Computed values

compound & symmetry & theory & CIE L* & CIELAB a* & b* & CIELAB chroma C* \\
\hline
Zn8Ir2Rh & No. 71 & r2SCAN & 79 & 1 & 3 & 3 \\